DFT results

[GAM] Ta2NbHfGe2 [#63]: heat of formation = -0.41 eV/atom
[LDA] Mg4RbP2As [#123]: heat of formation = -0.66 eV/atom
[r2SCAN+rVV10] PtHfS2Se2 [#12]: calculated energy gap = 0.37 eV
[PET-OMat-S (machine-learned potential)] Ru6ZrHf2Sc3 [#71]: heat of formation = -0.68 eV/atom